Relaxed structures from a DFT study of these cases:
- bis(ethylbenzene)molybdenum adsorbed on amorphous MoO3 with 4.1 OH per nm² (a model of molybdenum's native oxide)
- the reaction Mo(PhEt)2 → Mo(PhEt)* + PhEt (Mo(PhEt)2 = bis(ethylbenzene)molybdenum) on amorphous MoO3 with 4.1 OH per nm² (a model of molybdenum's native oxide)
- the reaction O-H* + Mo(PhEt)2 → O-Mo(PhEt)(PhEt·H)* (Mo(PhEt)2 = bis(ethylbenzene)molybdenum) on amorphous MoO3 with 4.1 OH per nm² (a model of molybdenum's native oxide)
- the reaction Mo(PhEt)2 → C16H19Mo* + H* (by C-H scission; Mo(PhEt)2 = bis(ethylbenzene)molybdenum) on amorphous MoO3 with 4.1 OH per nm² (a model of molybdenum's native oxide)

They can include metastable forms and reference structures, such as a clean host or a free molecule. Learned potentials proposed many of the starting structures, and made any amorphous part.

A slab (C16H26Mo25O75), relaxed in r2SCAN+rVV10 with the first 43 atoms held:
142
Lattice="13 0 0 -6.5 11.2583 0 0 0 35" pbc="T T F"
O -2.15 4.494 6
O -0.95 9.185 7.228
O 8.567 1.091 7.396
Mo -2.117 4.834 7.626
O -1.539 6.527 7.747
O 6.435 5.624 7.984
O 9.152 5.327 8.115
O -0.499 4.086 8.322
O 10.257 3.019 8.43
O 5.812 8.746 8.506
O 2.169 2.164 8.592
O 3.189 4.625 8.637
Mo -1.074 8.255 8.609
O 0.763 7.199 8.722
Mo 8.962 1.84 8.828
O 2.924 8.847 8.979
O 7.749 3.328 9.081
Mo 7.602 5.463 9.164
O -2.623 8.65 9.317
O 4.824 2.537 9.488
Mo 2.947 3.269 9.6
O 0.022 9.267 9.84
O 9.829 0.616 9.915
O -0.38 1.605 9.936
O 7.693 7.056 9.885
Mo 1.635 8.255 9.87
Mo -0.29 3.282 9.985
O -5.095 9.765 10.029
O 7.378 1.193 10.089
Mo 6.277 8.704 10.109
O -2.503 11.09 10.23
Mo 6.331 2.698 10.397
O 1.331 3.843 10.587
O 6.424 4.612 10.554
O -1.199 6.78 10.633
O 5.244 7.024 10.683
O 5.21 9.742 10.908
Mo -3.538 9.984 10.949
O 9.081 5.018 10.977
O -1.529 3.874 11.064
O 2.178 7.141 11.236
O 3.85 4.557 11.278
O 2.118 9.838 11.312
O 3.049 2.055 11.46
Mo 9.025 0.25 11.624
O 9.094 2.455 11.698
Mo 4.913 5.759 11.886
O 5.964 2.421 12.049
O -2.701 8.597 11.981
Mo 9.688 4.041 12.266
Mo -1.498 7.24 12.256
O 7.16 8.285 12.364
O -4.088 10.896 12.352
O 10.342 0.203 12.648
O 0.164 7.74 12.774
O 7.566 0.518 12.862
O -2.13 5.757 12.945
O 0.843 1.989 13.006
Mo 2.779 1.686 13.136
O 6.141 5.174 13.078
O 3.893 6.659 13.096
Mo 1.962 7.025 13.208
O 11.121 3.092 13.51
O 4.518 0.754 13.648
O 8.627 4.389 13.608
O 1.438 5.52 13.76
O 3.265 3.109 13.893
Mo 6.29 1.153 14
Mo 7.08 8.379 14.096
Mo -0.509 2.237 14.231
O -1.885 8.06 14.467
O 2.155 8.091 14.549
O 6.601 2.8 14.618
O 5.627 9.224 14.63
O -4.52 9.189 14.78
O 11.949 0.706 14.897
Mo 6.808 4.749 14.871
O 7.228 6.732 14.863
O 2.101 0.785 14.962
H 2.771 9.458 14.967
H -2.256 10.78 15.016
O 6.538 0.169 15.345
O 3.241 10.304 15.252
O 0.093 3.208 15.507
H -0.871 4.63 15.8
O 5.411 4.9 15.757
H 8.549 6.837 15.891
O -2.514 10.402 15.883
Mo -2.474 8.386 16.049
O -1.551 5.29 16.065
H 1.939 5.539 16.055
O 8.131 4.559 16.237
Mo 4.783 10.41 16.203
H 2.331 3.113 16.422
O -3.595 6.853 16.384
Mo -4.471 11.017 16.421
O 6.811 10.586 16.612
O 10.332 2.903 16.765
C 2.678 5.219 16.779
Mo 9.897 4.576 16.857
C 2.906 3.837 16.98
H 10.668 1.445 17.124
O -1.193 8.119 17.094
O 4.701 9.06 17.202
O 10.856 0.48 17.374
H 3.204 7.233 17.399
O -3.889 9.277 17.398
C 3.39 6.177 17.548
H 6.432 7.283 17.599
O 2.316 0.825 17.695
H -4.6 8.703 17.708
C 3.831 3.416 17.964
H -0.405 5.851 18.133
H 3.962 2.36 18.155
H -0.278 3.358 18.273
O 9.881 4.959 18.505
C 4.341 5.766 18.521
H 7.097 5.978 18.591
C 6.55 6.922 18.623
C 4.538 4.376 18.728
H 0.715 7.996 18.762
C 0.191 3.966 19.037
Mo 2.29 4.774 18.954
C 0.122 5.383 18.957
H 7.149 7.639 19.192
C 5.175 6.757 19.282
H 4.664 7.719 19.316
H 5.232 4.049 19.494
C 0.689 7.699 19.812
C 0.794 6.203 19.905
H -1.473 7.751 19.939
H 1.027 2.272 20.105
C 0.929 3.349 20.08
H 5.305 6.407 20.31
H 1.552 8.154 20.306
H -0.691 9.281 20.343
C -0.613 8.198 20.441
C 1.537 5.571 20.942
C 1.604 4.154 21.032
H -0.664 7.94 21.501
H 2.087 6.183 21.647
H 2.207 3.69 21.802

A slab (C16H26Mo25O75), relaxed in r2SCAN+rVV10 with the first 43 atoms held:
142
Lattice="13 0 0 -6.5 11.2583 0 0 0 35" pbc="T T F"
O -2.15 4.494 6
O -0.95 9.185 7.228
O 8.567 1.091 7.396
Mo -2.117 4.834 7.626
O -1.539 6.527 7.747
O 6.435 5.624 7.984
O 9.152 5.327 8.115
O -0.499 4.086 8.322
O 10.257 3.019 8.43
O 5.812 8.746 8.506
O 2.169 2.164 8.592
O 3.189 4.625 8.637
Mo -1.074 8.255 8.609
O 0.763 7.199 8.722
Mo 8.962 1.84 8.828
O 2.924 8.847 8.979
O 7.749 3.328 9.081
Mo 7.602 5.463 9.164
O -2.623 8.65 9.317
O 4.824 2.537 9.488
Mo 2.947 3.269 9.6
O 0.022 9.267 9.84
O 9.829 0.616 9.915
O -0.38 1.605 9.936
O 7.693 7.056 9.885
Mo 1.635 8.255 9.87
Mo -0.29 3.282 9.985
O -5.095 9.765 10.029
O 7.378 1.193 10.089
Mo 6.277 8.704 10.109
O -2.503 11.09 10.23
Mo 6.331 2.698 10.397
O 1.331 3.843 10.587
O 6.424 4.612 10.554
O -1.199 6.78 10.633
O 5.244 7.024 10.683
O 5.21 9.742 10.908
Mo -3.538 9.984 10.949
O 9.081 5.018 10.977
O -1.529 3.874 11.064
O 2.178 7.141 11.236
O 3.85 4.557 11.278
O 2.118 9.838 11.312
O 3.051 2.061 11.455
Mo 9.025 0.25 11.624
O 9.082 2.455 11.688
Mo 4.912 5.76 11.888
O -2.71 8.587 11.979
O 5.968 2.429 12.052
Mo 9.681 4.036 12.267
Mo -1.504 7.232 12.258
O 7.146 8.304 12.395
O -4.082 10.895 12.353
O 10.332 0.2 12.664
O 0.158 7.747 12.766
O 7.564 0.521 12.857
O -2.124 5.738 12.939
O 0.835 1.958 12.989
Mo 2.772 1.692 13.131
O 6.14 5.18 13.085
O 3.895 6.663 13.097
Mo 1.963 7.069 13.206
O 11.089 3.04 13.486
O 4.528 0.768 13.636
O 8.616 4.387 13.609
O 1.455 5.59 13.834
O 3.238 3.115 13.901
Mo 6.294 1.167 13.997
Mo 7.095 8.387 14.128
Mo -0.53 2.199 14.208
O -1.89 8.02 14.456
O 2.191 8.202 14.484
O 6.6 2.811 14.625
O 5.666 9.244 14.711
O -4.492 9.176 14.805
O 11.963 0.686 14.943
O 2.127 0.768 14.924
Mo 6.805 4.76 14.877
O 7.229 6.733 14.882
H -2.231 10.759 14.949
H 2.839 9.474 15.023
O 6.549 0.185 15.342
O 0.068 3.21 15.444
O 3.307 10.273 15.432
H -0.875 4.647 15.763
O 5.39 4.899 15.756
O -2.465 10.396 15.83
H 8.558 6.85 15.937
O -1.58 5.279 16.026
H 3.188 5.621 16.004
Mo -2.455 8.382 16.041
O 8.125 4.578 16.248
Mo 4.881 10.408 16.317
O -3.592 6.876 16.437
Mo -4.375 11.065 16.421
O 10.301 2.875 16.738
O -6.096 10.669 16.684
H 2.22 3.487 16.821
C 2.438 5.642 16.782
Mo 9.904 4.554 16.856
H 2.518 7.791 17.055
O -1.159 8.143 17.07
H 10.7 1.428 17.183
C 1.894 4.424 17.255
O 4.887 9.059 17.328
H 5.107 3.23 17.41
C 2.063 6.866 17.381
O -3.808 9.336 17.416
O 10.941 0.49 17.476
O 2.513 0.92 17.626
H -4.519 8.788 17.762
H -0.399 2.821 17.927
H 5.716 5.612 18.088
H 6.916 1.744 18.201
C 0.922 4.409 18.297
C 1.129 6.865 18.443
C 5.149 2.964 18.469
O 9.922 4.913 18.51
H 4.466 2.125 18.612
H 1.082 2.337 18.697
C 0.305 3.104 18.718
H 7.267 3.401 18.703
C 6.579 2.564 18.837
C 0.555 5.647 18.883
H 0.849 7.795 18.917
Mo 2.85 5.474 19.018
C 5.104 5.456 18.968
C 4.676 4.135 19.284
H 4.964 7.571 19.435
H -0.158 5.662 19.696
C 4.679 6.572 19.739
H 6.643 2.241 19.878
H -1.284 3.764 20.05
C -0.413 3.108 20.058
H -0.766 2.102 20.286
C 3.804 3.959 20.397
H 3.428 2.967 20.618
H 0.253 3.424 20.867
C 3.827 6.376 20.858
C 3.386 5.069 21.183
H 3.472 7.226 21.425
H 2.696 4.918 22.003

A slab (C16H26Mo25O75), relaxed in r2SCAN+rVV10 with the first 43 atoms held:
142
Lattice="13 0 0 -6.5 11.2583 0 0 0 35" pbc="T T F"
O -2.15 4.494 6
O -0.95 9.185 7.228
O 8.567 1.091 7.396
Mo -2.117 4.834 7.626
O -1.539 6.527 7.747
O 6.435 5.624 7.984
O 9.152 5.327 8.115
O -0.499 4.086 8.322
O 10.257 3.019 8.43
O 5.812 8.746 8.506
O 2.169 2.164 8.592
O 3.189 4.625 8.637
Mo -1.074 8.255 8.609
O 0.763 7.199 8.722
Mo 8.962 1.84 8.828
O 2.924 8.847 8.979
O 7.749 3.328 9.081
Mo 7.602 5.463 9.164
O -2.623 8.65 9.317
O 4.824 2.537 9.488
Mo 2.947 3.269 9.6
O 0.022 9.267 9.84
O 9.829 0.616 9.915
O -0.38 1.605 9.936
O 7.693 7.056 9.885
Mo 1.635 8.255 9.87
Mo -0.29 3.282 9.985
O -5.095 9.765 10.029
O 7.378 1.193 10.089
Mo 6.277 8.704 10.109
O -2.503 11.09 10.23
Mo 6.331 2.698 10.397
O 1.331 3.843 10.587
O 6.424 4.612 10.554
O -1.199 6.78 10.633
O 5.244 7.024 10.683
O 5.21 9.742 10.908
Mo -3.538 9.984 10.949
O 9.081 5.018 10.977
O -1.529 3.874 11.064
O 2.178 7.141 11.236
O 3.85 4.557 11.278
O 2.118 9.838 11.312
O 3.049 2.058 11.463
Mo 9.026 0.25 11.624
O 9.094 2.455 11.701
Mo 4.914 5.758 11.886
O 5.963 2.42 12.049
O -2.703 8.595 11.977
Mo 9.688 4.042 12.266
Mo -1.498 7.239 12.256
O 7.153 8.278 12.368
O -4.088 10.896 12.352
O 10.341 0.202 12.649
O 0.164 7.74 12.774
O 7.563 0.512 12.859
O -2.129 5.755 12.944
O 0.84 1.992 13.004
Mo 2.776 1.689 13.139
O 6.136 5.169 13.083
O 3.894 6.66 13.095
Mo 1.963 7.028 13.208
O 11.121 3.095 13.511
O 8.625 4.393 13.607
O 4.516 0.757 13.652
O 1.441 5.524 13.764
O 3.259 3.11 13.898
Mo 6.291 1.149 13.999
Mo 7.068 8.377 14.099
Mo -0.508 2.243 14.232
O -1.891 8.063 14.455
O 2.158 8.097 14.547
O 6.617 2.792 14.615
O 5.621 9.232 14.628
O -4.527 9.18 14.782
O 11.947 0.713 14.901
Mo 6.807 4.745 14.874
O 7.203 6.73 14.874
O 2.091 0.785 14.957
H 2.769 9.468 14.967
H -2.266 10.79 15.004
O 6.538 0.162 15.342
O 3.235 10.315 15.255
O 0.095 3.217 15.504
H -0.863 4.64 15.813
O 5.409 4.862 15.766
H 8.54 6.84 15.895
O -2.521 10.407 15.871
Mo -2.483 8.394 16.035
O -1.543 5.301 16.074
H 1.96 5.55 16.054
O 8.136 4.565 16.234
Mo 4.779 10.424 16.204
O -3.597 6.858 16.376
Mo -4.476 11.02 16.419
H 2.265 3.127 16.515
O 6.806 10.591 16.615
O 10.337 2.914 16.771
C 2.683 5.232 16.793
Mo 9.902 4.586 16.859
C 2.863 3.852 17.048
H 10.666 1.455 17.129
O -1.199 8.132 17.078
O 4.696 9.073 17.203
H 3.274 7.248 17.342
O 10.847 0.489 17.377
O -3.891 9.282 17.394
C 3.425 6.193 17.529
H 6.453 7.299 17.563
O 2.317 0.829 17.689
H -4.602 8.708 17.705
C 3.773 3.437 18.048
H -0.393 6.01 18.135
H 3.867 2.385 18.277
H -0.373 3.537 18.49
O 9.88 4.971 18.506
C 4.358 5.788 18.523
H 7.116 5.98 18.539
H 0.82 8.146 18.549
C 6.58 6.93 18.584
C 4.511 4.4 18.778
Mo 2.281 4.893 18.989
C 0.136 5.592 18.984
H 7.196 7.635 19.15
C 0.147 4.185 19.185
C 5.213 6.779 19.26
H 4.712 7.746 19.294
H 5.191 4.079 19.559
C 0.845 7.944 19.621
C 0.871 6.459 19.841
H -1.298 8.146 19.878
H 1.763 8.385 20.018
H -0.402 9.652 20.082
C 0.885 3.626 20.26
H 5.353 6.436 20.289
C -0.38 8.58 20.279
H 0.929 2.552 20.382
C 1.611 5.883 20.914
C 1.617 4.477 21.125
H -0.373 8.427 21.361
H 2.206 6.527 21.55
H 2.218 4.055 21.921

A slab (C16H26Mo25O75), relaxed in r2SCAN+rVV10 with the first 43 atoms held:
142
Lattice="13 0 0 -6.5 11.2583 0 0 0 35" pbc="T T F"
O -2.15 4.494 6
O -0.95 9.185 7.228
O 8.567 1.091 7.396
Mo -2.117 4.834 7.626
O -1.539 6.527 7.747
O 6.435 5.624 7.984
O 9.152 5.327 8.115
O -0.499 4.086 8.322
O 10.257 3.019 8.43
O 5.812 8.746 8.506
O 2.169 2.164 8.592
O 3.189 4.625 8.637
Mo -1.074 8.255 8.609
O 0.763 7.199 8.722
Mo 8.962 1.84 8.828
O 2.924 8.847 8.979
O 7.749 3.328 9.081
Mo 7.602 5.463 9.164
O -2.623 8.65 9.317
O 4.824 2.537 9.488
Mo 2.947 3.269 9.6
O 0.022 9.267 9.84
O 9.829 0.616 9.915
O -0.38 1.605 9.936
O 7.693 7.056 9.885
Mo 1.635 8.255 9.87
Mo -0.29 3.282 9.985
O -5.095 9.765 10.029
O 7.378 1.193 10.089
Mo 6.277 8.704 10.109
O -2.503 11.09 10.23
Mo 6.331 2.698 10.397
O 1.331 3.843 10.587
O 6.424 4.612 10.554
O -1.199 6.78 10.633
O 5.244 7.024 10.683
O 5.21 9.742 10.908
Mo -3.538 9.984 10.949
O 9.081 5.018 10.977
O -1.529 3.874 11.064
O 2.178 7.141 11.236
O 3.85 4.557 11.278
O 2.118 9.838 11.312
O 3.036 2.014 11.393
Mo 9.049 0.248 11.634
O 9.112 2.458 11.71
Mo 4.915 5.752 11.89
O -2.711 8.592 11.974
O 5.982 2.421 12.052
Mo 9.684 4.052 12.272
Mo -1.502 7.243 12.255
O -4.089 10.884 12.364
O 7.194 8.287 12.454
O 10.368 0.191 12.657
O 0.159 7.777 12.742
O 7.618 0.539 12.892
O -2.15 5.761 12.947
O 0.846 1.965 12.983
Mo 2.799 1.669 13.078
O 3.872 6.668 13.091
O 6.034 5.138 13.193
Mo 1.961 7.114 13.198
O 11.112 3.123 13.527
O 4.52 0.748 13.593
O 8.536 4.407 13.574
O 3.305 3.12 13.776
O 1.433 5.646 13.854
Mo 6.304 1.141 14.005
Mo -0.496 2.253 14.21
Mo 7.097 8.376 14.184
O -1.837 8.055 14.426
O 2.204 8.274 14.454
O 6.584 2.78 14.641
O 5.675 9.278 14.708
H -2.264 10.776 14.848
O 11.973 0.739 14.926
O 2.171 0.834 14.949
Mo 6.907 4.704 14.865
O 7.173 6.719 14.907
H 3.641 5.15 14.959
O -4.482 9.146 14.962
H 2.861 9.547 14.99
O 6.497 0.181 15.38
O 0.176 3.232 15.436
O 3.312 10.335 15.435
O -2.467 10.418 15.741
H 2.653 3.072 15.847
H -0.682 4.752 15.777
C 3.207 5.163 15.946
H 8.583 6.803 15.929
Mo -2.484 8.404 15.983
O 8.406 4.466 16.132
O -1.375 5.382 16.067
O 5.729 4.759 16.185
O -3.53 6.838 16.35
H 3.809 7.219 16.324
Mo 4.897 10.483 16.305
Mo -4.356 11.053 16.4
C 2.691 3.961 16.452
O -6.089 10.739 16.633
C 3.333 6.337 16.732
O 10.63 2.918 16.777
Mo 10.103 4.576 16.826
O -1.239 8.231 17.097
H 10.841 1.544 17.189
O 4.93 9.122 17.309
H 1.99 8.849 17.362
O 10.978 0.552 17.464
O -3.801 9.341 17.456
O 2.576 0.83 17.679
H 6.203 2.082 17.803
C 2.235 3.946 17.78
Mo 4.46 4.598 17.843
H 7.491 4.184 17.866
C 2.859 6.342 18.057
H 1.845 3.028 18.199
H 7.646 6.534 18.312
H -3.302 9.558 18.251
H 0.795 8.143 18.44
C 1.797 8.568 18.399
C 5.89 2.885 18.458
C 6.642 4.087 18.527
O 9.942 4.947 18.478
C 2.285 5.134 18.541
C 2.852 7.577 18.9
H 3.835 8.046 18.859
H 1.823 9.475 19.003
H 6.341 7.364 19.147
H 4.097 1.89 19.173
C 4.709 2.78 19.216
C 6.229 5.242 19.224
C 7.025 6.512 19.209
H 1.924 5.121 19.562
H 2.645 7.3 19.939
C 4.341 3.878 20.035
C 5.026 5.121 19.972
C 7.917 6.632 20.446
H 8.477 7.568 20.408
H 8.634 5.813 20.479
H 4.653 5.973 20.527
H 3.426 3.814 20.607
H 7.324 6.627 21.364

A slab (C16H26Mo25O75), relaxed in r2SCAN+rVV10 with the first 43 atoms held:
142
Lattice="13 0 0 -6.5 11.2583 0 0 0 35" pbc="T T F"
O -2.15 4.494 6
O -0.95 9.185 7.228
O 8.567 1.091 7.396
Mo -2.117 4.834 7.626
O -1.539 6.527 7.747
O 6.435 5.624 7.984
O 9.152 5.327 8.115
O -0.499 4.086 8.322
O 10.257 3.019 8.43
O 5.812 8.746 8.506
O 2.169 2.164 8.592
O 3.189 4.625 8.637
Mo -1.074 8.255 8.609
O 0.763 7.199 8.722
Mo 8.962 1.84 8.828
O 2.924 8.847 8.979
O 7.749 3.328 9.081
Mo 7.602 5.463 9.164
O -2.623 8.65 9.317
O 4.824 2.537 9.488
Mo 2.947 3.269 9.6
O 0.022 9.267 9.84
O 9.829 0.616 9.915
O -0.38 1.605 9.936
O 7.693 7.056 9.885
Mo 1.635 8.255 9.87
Mo -0.29 3.282 9.985
O -5.095 9.765 10.029
O 7.378 1.193 10.089
Mo 6.277 8.704 10.109
O -2.503 11.09 10.23
Mo 6.331 2.698 10.397
O 1.331 3.843 10.587
O 6.424 4.612 10.554
O -1.199 6.78 10.633
O 5.244 7.024 10.683
O 5.21 9.742 10.908
Mo -3.538 9.984 10.949
O 9.081 5.018 10.977
O -1.529 3.874 11.064
O 2.178 7.141 11.236
O 3.85 4.557 11.278
O 2.118 9.838 11.312
O 3.043 2.022 11.404
Mo 9.042 0.25 11.633
O 9.106 2.458 11.708
Mo 4.911 5.758 11.887
O -2.708 8.591 11.978
O 5.977 2.415 12.051
Mo 9.7 4.049 12.26
Mo -1.502 7.241 12.256
O 7.194 8.283 12.392
O -4.086 10.893 12.357
O 10.362 0.195 12.655
O 0.156 7.772 12.754
O 7.612 0.53 12.9
O -2.137 5.753 12.947
O 0.847 1.965 12.992
Mo 2.806 1.675 13.089
O 3.866 6.655 13.097
O 6.069 5.178 13.171
Mo 1.951 7.075 13.202
O 11.109 3.087 13.521
O 4.518 0.758 13.626
O 8.576 4.414 13.588
O 3.296 3.129 13.793
O 1.417 5.587 13.799
Mo 6.309 1.161 14.009
Mo 7.131 8.391 14.125
Mo -0.505 2.22 14.211
O -1.861 8.054 14.449
O 2.18 8.185 14.506
O 6.624 2.808 14.608
O 5.691 9.27 14.667
Mo 6.957 4.734 14.825
O -4.465 9.204 14.827
O 11.97 0.698 14.924
O 2.16 0.833 14.945
O 7.252 6.747 14.886
H -2.228 10.806 14.944
H 3.573 5.14 15.012
H 2.826 9.451 15.015
O 6.501 0.24 15.414
O 3.295 10.258 15.417
O 0.125 3.198 15.46
H -0.728 4.702 15.826
O -2.449 10.44 15.83
H 2.472 3.099 15.864
H 8.645 6.837 15.924
C 3.216 5.122 16.03
Mo -2.417 8.42 16.036
O 5.755 4.758 16.124
O -1.41 5.337 16.133
O 8.411 4.507 16.164
Mo 4.889 10.418 16.259
O -3.521 6.905 16.444
Mo -4.364 11.075 16.409
C 2.645 3.941 16.509
H 4.004 7.098 16.477
O -6.076 10.685 16.642
O 10.559 2.887 16.915
Mo 10.073 4.555 16.917
C 3.487 6.234 16.874
H 7.112 2.685 17.115
O -1.112 8.211 17.064
H 10.819 1.463 17.23
O 4.963 9.051 17.253
O 10.973 0.469 17.447
O -3.784 9.357 17.423
O 2.505 0.899 17.663
H 5.138 1.263 17.654
H 2.193 8.723 17.738
H -4.505 8.785 17.707
Mo 4.563 4.333 17.774
C 6.474 2.943 17.95
C 2.3 3.888 17.876
C 5.346 2.167 18.21
C 3.13 6.205 18.231
H 1.857 2.985 18.269
H 7.552 4.784 18.333
C 6.723 4.164 18.643
O 9.879 4.983 18.556
C 2.526 5.008 18.704
C 2.113 8.396 18.775
H 1.126 7.95 18.903
H 4.198 7.885 18.979
C 3.231 7.404 19.117
C 4.48 2.605 19.25
H 2.186 9.277 19.414
H 3.593 2.026 19.464
C 5.888 4.611 19.678
H 2.253 4.954 19.75
H 6.575 6.611 19.802
C 4.776 3.778 19.992
H 3.15 7.086 20.161
C 6.241 5.823 20.482
H 4.103 4.091 20.779
H 8.254 5.186 20.968
H 5.35 6.195 20.994
C 7.35 5.507 21.488
H 7.59 6.392 22.078
H 7.045 4.713 22.172

A slab (C16H26Mo25O75, net moment 2 μB), relaxed in r2SCAN+rVV10 with the first 43 atoms held:
142
Lattice="13 0 0 -6.5 11.2583 0 0 0 35" pbc="T T F"
O -2.15 4.494 6
O -0.95 9.185 7.228
O 8.567 1.091 7.396
Mo -2.117 4.834 7.626
O -1.539 6.527 7.747
O 6.435 5.624 7.984
O 9.152 5.327 8.115
O -0.499 4.086 8.322
O 10.257 3.019 8.43
O 5.812 8.746 8.506
O 2.169 2.164 8.592
O 3.189 4.625 8.637
Mo -1.074 8.255 8.609
O 0.763 7.199 8.722
Mo 8.962 1.84 8.828
O 2.924 8.847 8.979
O 7.749 3.328 9.081
Mo 7.602 5.463 9.164
O -2.623 8.65 9.317
O 4.824 2.537 9.488
Mo 2.947 3.269 9.6
O 0.022 9.267 9.84
O 9.829 0.616 9.915
O -0.38 1.605 9.936
O 7.693 7.056 9.885
Mo 1.635 8.255 9.87
Mo -0.29 3.282 9.985
O -5.095 9.765 10.029
O 7.378 1.193 10.089
Mo 6.277 8.704 10.109
O -2.503 11.09 10.23
Mo 6.331 2.698 10.397
O 1.331 3.843 10.587
O 6.424 4.612 10.554
O -1.199 6.78 10.633
O 5.244 7.024 10.683
O 5.21 9.742 10.908
Mo -3.538 9.984 10.949
O 9.081 5.018 10.977
O -1.529 3.874 11.064
O 2.178 7.141 11.236
O 3.85 4.557 11.278
O 2.118 9.838 11.312
O 3.042 2.017 11.412
Mo 9.041 0.262 11.638
O 9.099 2.431 11.706
Mo 4.904 5.762 11.897
O 5.961 2.423 12.049
O -2.726 8.582 11.978
Mo 9.708 4.042 12.248
Mo -1.508 7.243 12.255
O 7.18 8.286 12.396
O -4.085 10.891 12.359
O 10.34 0.185 12.684
O 0.158 7.784 12.749
O 7.566 0.523 12.87
O 0.847 1.951 12.993
O -2.139 5.765 12.957
Mo 2.797 1.672 13.091
O 3.867 6.668 13.089
O 6.052 5.154 13.151
Mo 1.93 7.083 13.192
O 11.113 3.079 13.529
O 4.515 0.755 13.638
O 8.567 4.399 13.578
O 3.288 3.128 13.787
O 1.417 5.588 13.786
Mo 6.302 1.149 14.014
Mo 7.146 8.397 14.13
Mo -0.507 2.209 14.218
O -1.842 8.072 14.447
O 2.181 8.169 14.51
O 6.645 2.777 14.631
O 5.695 9.259 14.68
Mo 7.015 4.731 14.824
O -4.454 9.224 14.803
O 11.968 0.692 14.942
O 7.285 6.764 14.896
O 2.163 0.837 14.955
H 3.567 5.158 15.007
H 2.827 9.433 15.035
H -2.217 10.811 14.952
O 6.56 0.188 15.38
O 3.301 10.233 15.444
O 0.129 3.193 15.46
H -0.69 4.698 15.822
O -2.434 10.445 15.84
H 2.473 3.109 15.854
H 8.673 6.845 15.925
C 3.206 5.136 16.023
Mo -2.386 8.426 16.042
O 5.743 4.821 16.102
O -1.37 5.338 16.128
O 8.438 4.507 16.156
Mo 4.903 10.393 16.268
O -3.486 6.904 16.436
Mo -4.354 11.074 16.417
C 2.643 3.951 16.5
H 3.98 7.115 16.472
O -6.061 10.673 16.647
O 10.581 2.893 16.907
Mo 10.115 4.558 16.908
C 3.465 6.25 16.869
H 7.105 2.699 17.082
O -1.075 8.21 17.058
H 10.852 1.425 17.244
O 4.988 9.036 17.27
O -3.771 9.344 17.413
O 10.996 0.445 17.468
H 5.141 1.276 17.647
O 2.51 0.89 17.676
H 2.183 8.742 17.747
H -4.487 8.77 17.704
Mo 4.56 4.348 17.754
C 6.473 2.962 17.92
C 2.305 3.891 17.869
C 5.35 2.185 18.194
C 3.114 6.214 18.225
H 1.869 2.985 18.262
H 7.545 4.811 18.281
O 9.936 4.994 18.543
C 6.724 4.187 18.605
C 2.525 5.011 18.699
C 2.102 8.408 18.782
H 1.113 7.963 18.905
H 4.185 7.888 18.986
C 3.215 7.409 19.118
C 4.486 2.631 19.233
H 2.176 9.284 19.428
H 3.604 2.051 19.459
C 5.899 4.636 19.646
H 2.259 4.952 19.747
H 6.591 6.635 19.757
C 4.789 3.806 19.97
H 3.132 7.085 20.16
C 6.254 5.853 20.442
H 4.122 4.122 20.762
H 8.264 5.215 20.94
H 5.363 6.231 20.949
C 7.359 5.542 21.454
H 7.599 6.429 22.04
H 7.05 4.752 22.142
